Formula & Space group & Case & Theory & Remark & Result \\
\hline
Ti(HCl)(NH2)CpCl adsorbed on N/Ti-terminated TiN(100) & - & - & optB88-vdW//rev-vdW-DF2 & the same calculation in rev-vdW-DF2 missed its lab check; close to its periodic image, so may depend on the cell's size; some starts fell apart, so it may be short-lived & formation energy (against Ti(s), CH4(g), HCl(g), NH3(g) and H2(g)) 1.03 eV \\
α-cristobalite SiO2(101) with 4.9 single silanols per nm² & - & reaction O-Hf(NEt2)3* + H2S → O-Hf(NEt2)2(SH)* + HNEt2 (co-reactant's ligand exchange; following O-H* + Hf(NEt2)4 → O-Hf(NEt2)3* + HNEt2; the grafted Hf is bonded to one O and one OH of the surface), 1.63 nm² cell & transition-state theory on HSE06-D3(BJ)//r2SCAN+rVV10 & r2SCAN+rVV10 missed its lab check on barriers; a higher saddle may lie on the way; a lower path may exist & log10 of the rate constant of crossing the barrier in s⁻¹ (from the adsorbed state, 300 °C) 5.4; log10 of the rate constant of crossing the barrier in s⁻¹ (from the adsorbed state, 400 °C) 6.5 \\
cubic rhodium aluminide (RhAl) & Pm-3m, #221 & O trapped at a vacancy of Rh, O with 4 Al and 1 Rh neighbors & r2SCAN meta-GGA & - & Bader charge of O -1.66 e; Bader volume of O 11.5 Å³ \\
AbbA BccB-stacked parallel InSe bilayer & - & in-plane lattice strained -1% along both axes, site letters run upward, cations lowercase and anions uppercase & rev-vdW-DF2 with spin-orbit coupling & not checked against measurements & mean electrostatic potential at the upper layer's atoms minus the lower's -13.7 mV \\
a-InGaZnO (In:Ga:Zn = 1:4:1) & - & Ga atom (bonded to 5 O; 3.78 Å from the defect) at interstitial H (charge -1; as a hydroxyl; nearest metals Ga at 2.4 Å, Ga at 2.5 Å, In at 2.6 Å, Ga at 2.7 Å and In at 2.9 Å) & LAK on r2SCAN geometries & such values missed their lab check; a learned potential made the glass; metals trap two of the electrons, and in HSE06 such forms are almost never as stable as charge +1; includes a lasting rearrangement of the glass & quadrupole coupling C_Q of ⁷¹Ga 18.8 MHz \\
hydrogen interstitial (H_i) in amorphous Ga-Zn oxide with Ga:Zn = 1:1 & - & charge +1, H bonded to an O whose Zn neighbours lie at 2.04, 2.08, 2.15 Å, next O at 2.01 Å from the H & r2SCAN meta-GGA & a learned potential made the glass; this method's wavenumbers just missed their lab check & harmonic O-H stretch wavenumber 3437 cm-1; O-H bond length 0.983 Å; Bader charge of H 0.61 e \\
hydroxylated monoclinic ZrO2(-111), with 4.5 bridging OH per nm² & - & reaction O-Zr(C5H5)(NMe2)2* + O3 → O-Zr(NMe2)2(C5H5O3)* (oxidant's insertion; following O-H* + ZrCp(NMe2)3 → O-Zr(C5H5)(NMe2)2* + HNMe2; the grafted Zr is bonded to two O of the surface), 1.33 nm² cell & r2SCAN+rVV10 & not checked against measurements; an electron probably moves on adsorption; the surface has already gained unpaired spins & adsorption energy before reaction (negative if bound) -1.53 eV \\
amorphous In-Ga-Zn oxide (In:Ga:Zn = 1:2:1) & - & 12 non-hydroxyl O atoms (those within 4 Å of the defect) at interstitial H (charge -1; as a hydroxyl; nearest metals Ga at 2.3 Å, In at 2.5 Å, Ga at 2.6 Å, In at 2.8 Å and Ga at 2.9 Å) & r2SCAN meta-GGA & not checked against measurements; a learned potential made the glass; it may ionize in a larger cell; metals trap two of the electrons, and in HSE06 such forms are almost never as stable as charge +1; includes a lasting rearrangement of the glass; without the cell's charged background, about 0.2 eV higher per unit of positive charge & mean initial-state O 1s binding-energy shift (relative to the same atoms without the defect) -0.12 eV \\
protolytic elimination of HF from MoF$_{6}$ + HI to form MoF$_{5}$I in the gas phase & - & - & r2SCAN-D4//ωB97X-D3(BJ) & the same calculation in ωB97M-V missed its lab check on activation energies & activation enthalpy at 298 K (from separated reactants, singlet path) 86.6 kJ/mol \\
V_O near the Al$_{2}$O$_{3}$/Al$_{0.25}$Ga$_{0.75}$N(0001) interface & - & Ga-face (0001) Al$_{0.25}$Ga$_{0.75}$N/amorphous Al$_{2}$O$_{3}$ interface 1, 1.1 Å on the a-Al$_{2}$O$_{3}$ side, bonded to 2 Al + 1 Ga & HISS & one site in one model; shallow levels aren't counted; a lower structure may be missing & stable charge with the Fermi level at the VBM of Al0.25Ga0.75N 2 e; stable charge with the Fermi level at the CBM of Al0.25Ga0.75N 0.00 e \\
freestanding (010)-oriented monoclinic HfO$_{2}$ (P21/c) thin film with a thickness of 6 cation layers & - & 1 O adsorbed as peroxide per 26 Å² cell on each surface & r2SCAN+rVV10 & not checked against measurements & mean bond length of O bound to 2 cations (at the surface) 1.97 Å; mean Bader charge of O bound to 2 cations (at the surface) -1.22 e; mean bond length of O bound to 4 cations (at the surface) 2.20 Å; mean Bader charge of O bound to 4 cations (at the surface) -1.35 e; mean bond length of peroxide O bound to 2 cations (at the surface) 2.16 Å; mean Bader charge of peroxide O bound to 2 cations (at the surface) -0.66 e \\
Al(Me-amd)(C2H5) adsorbed on Al-terminated RuAl(100) & - & Me-amd: N,N'-dimethylacetamidinate & RPBE//rev-vdW-DF2 & the same calculation in rev-vdW-DF2 missed its lab check & formation energy (against Al(s), CH4(g), NH3(g) and H2(g)) 6.05 eV \\
wurtzite zinc oxide & - & Hf$_{Zn}$, 1E20 defects/cc, defect charge +2, free-carrier scattering off & PBEsol (partly with r2SCAN force constants) + T-matrix and Boltzmann transport & the same calculation in r2SCAN missed its lab check on dopants that give free carriers; the change in the bonds probably reaches beyond the atoms calculated; the longest shear waves are probably too slow & mean phonon-defect scattering rate from the mass change alone (0.5 THz) 0.041 ns⁻¹; mean phonon-defect scattering rate from the mass change alone (1 THz) 0.82 ns⁻¹ \\
process C$_{2}$H$_{5}$(g) + e⁻ → CH$_{3}$CH(g) + H⁺(g) + 2e⁻ & - & parent molecule: ethyl radical & CCSD(T)//ωB97X-D3(BJ) & not checked against measurements; a ground state's spin is unsure & thermochemical threshold energy at 0 K 18.18 eV \\
O/Cu(110) (fcc Cu) at 8.3 O atoms/nm² after random deposition and annealing & - & sample-averaged (N = 2), 108 Å² surface area per cell & r2SCAN + Boltzmann transport & this method missed its lab check & diffuseness 1 - p of electron scattering (share of drift momentum lost, 0 if specular) 0.423; added resistivity times thickness per surface of a thick film (averaged over current directions) 5.57 μΩ cm nm; added resistivity times thickness per surface of a thick film (current along [1-10]) 5.07 μΩ cm nm; added resistivity times thickness per surface of a thick film (current along [001]) 6.08 μΩ cm nm \\
MoI2 adsorbed on Si-terminated hexagonal MoSi2(10-11) & - & - & r2SCAN+rVV10//rev-vdW-DF2 & the same calculation in rev-vdW-DF2 missed its lab check & formation energy (against Mo(s), HI(g) and H2(g)) -2.74 eV \\
elementary step CH$_{4}$* → CH$_{3}$* + H* at the Al/Ni-terminated (110) surface of NiAl & - & - & harmonic transition-state theory on r2SCAN+rVV10//rev-vdW-DF2 & the same calculation in rev-vdW-DF2 missed its lab check on barriers & log10 of the forward rate constant in s⁻¹ (200 °C) -1.7; log10 of the forward rate constant in s⁻¹ (300 °C) 0.5; log10 of the forward rate constant in s⁻¹ (400 °C) 2.0; log10 of the backward rate constant in s⁻¹ (300 °C, per site at unit coverages) 5.1; log10 of the reaction probability per collision from the gas (300 °C) -11.1 \\
a-Ta$_{2}$O$_{5}$ with an OH site density of 4.7 sites/nm² & - & reaction O-H* + Ru(tmm)(CO)3 → O-Ru(CO)3(tmm·H)* (Ru(tmm)(CO)3 = tricarbonyl(trimethylenemethane)ruthenium) at a full inhibitor layer of aniline (bound by aniline + OH* → C6H6N* + H2O; 3.9 per nm²), less one molecule per cell,, 1.27 nm² slab cell, gas phase at 10 Pa & transition-state theory on HSE06-D3(BJ)//r2SCAN+rVV10 & not checked against measurements; one patch of a glass that a learned potential made; the slab has a lower form; with estimated vibrations & Arrhenius activation energy of the reaction from the adsorbed state (250 °C) 1.19 eV; log10 of the rate constant of the reaction from the adsorbed state in s⁻¹ (250 °C) 0.8; log10 of the reverse rate constant in s⁻¹ (250 °C) 2.2; log10 of the forward rate per site in s⁻¹, ignoring the reverse reaction (250 °C) -7.4 \\
N_O in amorphous In-Ga-Zn-O (In:Ga:Zn = 3:2:1) & - & O site with d(O–Ga) = 2.00 Å and d(O–In) = 2.15, 2.17, 2.23 Å in the defect-free cell & DD-PBE0 & a learned potential made the glass; not checked against measurements, and a related check on crystals missed; a single hole may be bound too weakly; one site in one model & transition level below conduction band (+1/0) 1.10 eV; transition level below conduction band (0/-1) 1.19 eV; transition level above valence band (+1/0) 1.94 eV; transition level above valence band (0/-1) 1.85 eV \\
NiSi2 & - & (110) surface, fluorite structure, unreconstructed, terrace ending in a whole Si-Ni-Si layer, vicinal to (111), third lowest-energy edge termination in PBEsol at midway chemical potentials, whose least coordinated atom is Si with 3 neighbours, with 1 more Si atom per period than the crystal and its terraces would have & RPBE on rescaled PBEsol geometries & not checked against measurements & surface energy (chemical potentials midway between the pure elements' limits) 1.74 J/m2 \\
amorphous InGaZnO$_{4}$ with a low mass density of 4.75 g cm⁻³ & - & O atom (bonded to 1 In and 2 Ga; 3.20 Å from the defect) at interstitial H (charge -1; as H on metal; nearest metals Ga at 1.5 Å, In at 3.0 Å, Ga at 3.2 Å, Ga at 3.4 Å and Ga at 3.5 Å) & r2SCAN meta-GGA & not checked against measurements; a learned potential made the glass; usually not the lowest form at this charge; without the cell's charged background, about 0.2 eV higher per unit of positive charge; with the core hole its sign may differ & initial-state O 1s binding-energy shift (relative to its element's mean in the defect-free film) 0.06 eV; initial-state O 1s binding-energy shift (relative to the same atom without the defect) -0.11 eV \\
elementary step AlH(CH$_{3}$)Cl* → AlH(CH$_{3}$)* + Cl* at the Al/Co-terminated (110) surface of CoAl & - & - & RPBE//rev-vdW-DF2 & this method puts whole depositions too far uphill & reaction energy (each species adsorbed separately) -0.21 eV \\
gaseous WOCl4(NCMe) & - & NCMe: acetonitrile & PBE0-D3(BJ) & - & dipole moment 7.89 D; HOMO energy -8.27 eV; computed HOMO-LUMO gap 4.11 eV; zero-point energy 146.5 kJ/mol; standard entropy at 298 K 498 J/(mol K); harmonic wavenumber of the strongest infrared band 367 cm-1 \\
the aqueous half-reaction [SnF2(OH)2(H2O)2] + 2 H⁺ + 2 e⁻ ⇌ [SnF2(H2O)] + 3 H2O & - & - & r2SCAN-D4/SMD//B3LYP-D4 with no outer waters & the same calculation in ωB97M-V/SMD missed its lab check; the method's mean absolute error on like measurements is 0.26 V & standard reduction potential vs SHE 0.28 V \\
the hcp Ti(0001) / bcc Mo(110) junction & - & the lowest in energy of 3 small samples, listed from the bottom up, matched at 14:15 surface cells, strained by up to 0.7%, close-packed rows parallel, with about 25% of the atoms exchanged at random between the two interfacial planes & r2SCAN + Landauer transport & this method missed its lab check on sharp joins of pure metals; the mixing is imposed, and needn't be stable; may not be converged & specific resistance 2.28 fΩ m²; mean electron reflection probability (incident from the lower Ti) 57.8 %; mean electron reflection probability (incident from the upper Mo) 74.7 %; Landauer conductance per area 0.2911 ×10¹⁵ S/m² \\
NH$_{2}$ adsorbed on O-precovered Mo(110) with 8.0 O atoms per nm² & - & A = 1.12 nm² & optB88-vdW//rev-vdW-DF2 & the same calculation in rev-vdW-DF2 missed its lab check on clean surfaces & formation energy (against NH3(g) and H2(g)) -1.03 eV; change in adsorption energy from the clean surface (positive if weaker) 0.23 eV \\
CH$_{2}$OH adsorbed on Cl-precovered Rh(111) with 6.0 Cl atoms per nm² & - & A = 1.01 nm² & optB88-vdW//rev-vdW-DF2 & the same calculation in rev-vdW-DF2 missed its lab check on clean surfaces & formation energy (against CH4(g), H2O(g) and H2(g)) 0.83 eV; change in adsorption energy from the clean surface (positive if weaker) -0.04 eV \\
Si(100)(2×1) with 0.5 ML OH and 0.5 ML H paired on each dimer, with OH confined to one side of the row & - & Ru atom (in O3Ru; bonded to 3 O, and to Si of the surface) of reacted RuO4 (split into O2Ru (on Si) and 2 × O (on Si)), coverage 0.85 × 10¹⁴ cm⁻² & HSE06 ΔSCF on r2SCAN+rVV10 geometries & not checked against measurements; other products may be lower; less sure, as electrons probably drifted into a level that the hole pulls down; less sure for a transition metal in a compound & core-level Ru 3d5/2 binding-energy shift (relative to Ru bonded to 4 O in gaseous RuO4) -12.40 eV \\
4H-silicon carbide & P6$_{3}$mc, #186 & B$_{C}$–V$_{C}$ center, 4H polytype, charge 0, spin 1/2, on the quasi-cubic site of C and the quasi-cubic site of C, about C1 symmetry, nucleus: Si with 3 C at 1.86 to 1.92 Å, 3.01 Å from the atom with the most spin & PBEsol on HSE06 geometries & - & net spin on the atom (in its Voronoi cell) 0.095 electrons \\
substitutional N on the O site in amorphous In-Ga-O (In:Ga = 1:5) & - & 3-fold O site, pre-defect distances 1.82/1.85 Å to Ga and 2.13 Å to In & r2SCAN meta-GGA & a learned potential made the glass; not checked against measurements, and a related check on crystals missed; a single hole may be bound too weakly; one site in one model & effective correlation energy U 0.67 eV \\
C$_{2}$H$_{5}$* → C$_{2}$H$_{4}$* + H* on Ni(111) & - & - & rev-vdW-DF2 & this method missed its lab check & activation barrier from the adsorbed reactant 0.23 eV \\
Os & P63/mmc & free-standing 0.22 nm thick (0001) film, 1 atomic layer & RPBE on rescaled r2SCAN geometries & this method missed its lab check on elements' work functions; the relaxation wasn't fully converged & work function 5.57 eV \\